Calculated properties

r²SCAN+rVV10 run on Bi1 Ca1 Sn2 (P4/mmm) finished: shortest Ca–Bi bond length = 3.31 Å, dNN(Sn–Sn) = 3.31 Å
r²SCAN+rVV10 run on HgPdBr6 (C2/m) finished: CB effective mass mn* within the layers = 1.2 m_0, DOS effective mass md* of the conduction band = 2.8 m_0, 300 K effective density of conduction-band states NC = 1.2e+20 cm^-3, energy difference between the first and second conduction bands = 0.01 eV, hole effective mass mh* = 1.7 m_0, effective mass of holes within the layers = 1.2 m_0
r2SCAN meta-GGA run on Ca1 Pt2 Zn1 (R-3m) finished: interband imaginary permittivity ε″ at 0.5 eV = 82, interband imaginary permittivity ε″ at 0.75 eV = 53, interband imaginary permittivity ε″ at 1 eV = 39, interband imaginary permittivity ε″ at 1.25 eV = 25, interband imaginary permittivity ε″ at 1.5 eV = 19, interband imaginary permittivity ε″ at 2 eV = 17
r2SCAN meta-GGA run on Fr2Tl3Sb (C2/c), 121Sb Mössbauer spectrum finished: Sb Mössbauer shift δ (w.r.t. InSb) = -0.88 mm/s, eQV_zz(Sb) = 7.19 mm/s, zz component of the Sb electric-field-gradient tensor in its principal axis system = -16.4 ×10²¹ V/m², electric field gradient asymmetry η at the antimony nucleus = 0.77